[r²SCAN] Ir5Ni5La2 in Pmmm: interband ε2 (0.5 eV) = 102, interband ε2 (0.75 eV) = 69, interband ε2 (1 eV) = 54, interband ε2 (1.25 eV) = 50, interband ε2 (1.5 eV) = 37, interband ε2 (2 eV) = 29
[r²SCAN] GaAu5Ag2 in Pbam: interband ε2 (0.5 eV) = 165, interband ε2 (0.75 eV) = 59, interband ε2 (1 eV) = 33, interband ε2 (1.25 eV) = 18, interband ε2 (1.5 eV) = 12, interband ε2 (2 eV) = 8.7
[r²SCAN] EuB6 in Pm-3m: interband ε2 (0.5 eV) = 16, interband ε2 (0.75 eV) = 20, interband ε2 (1 eV) = 11, interband ε2 (1.25 eV) = 6.3, interband ε2 (1.5 eV) = 3.9, interband ε2 (2 eV) = 2.3
[r²SCAN] Ga4PtPd in P4/mmm: interband ε2 (0.5 eV) = 38, interband ε2 (0.75 eV) = 18, interband ε2 (1 eV) = 20, interband ε2 (1.25 eV) = 14, interband ε2 (1.5 eV) = 8.5, interband ε2 (2 eV) = 5.5
[r²SCAN] Al8Fe4Eu in I4/mmm: interband ε2 (0.5 eV) = 68, interband ε2 (0.75 eV) = 38, interband ε2 (1 eV) = 33, interband ε2 (1.25 eV) = 30, interband ε2 (1.5 eV) = 20, interband ε2 (2 eV) = 16
[r²SCAN] BiLa3O2 in I4/mmm: interband ε2 (0.5 eV) = 21, interband ε2 (0.75 eV) = 22, interband ε2 (1 eV) = 13, interband ε2 (1.25 eV) = 7.4, interband ε2 (1.5 eV) = 4.5, interband ε2 (2 eV) = 2.8
[r²SCAN] NiLi2Si3 in P6_3/mmc: interband ε2 (0.5 eV) = 18, interband ε2 (0.75 eV) = 14, interband ε2 (1 eV) = 21, interband ε2 (1.25 eV) = 41, interband ε2 (1.5 eV) = 37, interband ε2 (2 eV) = 33
[r²SCAN] In3Ni2Sr in Cmcm: interband ε2 (0.5 eV) = 71, interband ε2 (0.75 eV) = 31, interband ε2 (1 eV) = 19, interband ε2 (1.25 eV) = 17, interband ε2 (1.5 eV) = 18, interband ε2 (2 eV) = 15
[r²SCAN] Al2CuCr in P4/mmm: interband ε2 (0.5 eV) = 54, interband ε2 (0.75 eV) = 37, interband ε2 (1 eV) = 23, interband ε2 (1.25 eV) = 22, interband ε2 (1.5 eV) = 20, interband ε2 (2 eV) = 19
[r²SCAN] Ga4Au2PdCa in R-3m: interband ε2 (3 eV) = 7.5, interband ε2 (5 eV) = 5.9
[r²SCAN+rVV10] Ag5TeSe2 in I4/mmm: interband ε2 (0.5 eV) = 11, interband ε2 (0.75 eV) = 5.2, interband ε2 (1 eV) = 4.2, interband ε2 (1.25 eV) = 7.7, interband ε2 (1.5 eV) = 11, interband ε2 (2 eV) = 9.5
[r²SCAN] Pd6B in Fddd: interband ε2 (0.5 eV) = 42, interband ε2 (0.75 eV) = 46, interband ε2 (1 eV) = 36, interband ε2 (1.25 eV) = 28, interband ε2 (1.5 eV) = 23, interband ε2 (2 eV) = 17
[r²SCAN] YBa5O6 in C2/m: interband ε2 (3 eV) = 0.07, interband ε2 (5 eV) = 1.5
[r²SCAN] Ir2WTa in P4/mmm: interband ε2 (3 eV) = 22, interband ε2 (5 eV) = 14
[r²SCAN] Zn4LaSi3 in P4/mmm: interband ε2 (0.5 eV) = 21, interband ε2 (0.75 eV) = 19, interband ε2 (1 eV) = 31, interband ε2 (1.25 eV) = 54, interband ε2 (1.5 eV) = 44, interband ε2 (2 eV) = 23
[r²SCAN] ZnAgMg6 in I4/mmm: interband ε2 (0.5 eV) = 79, interband ε2 (0.75 eV) = 62, interband ε2 (1 eV) = 74, interband ε2 (1.25 eV) = 48, interband ε2 (1.5 eV) = 36, interband ε2 (2 eV) = 15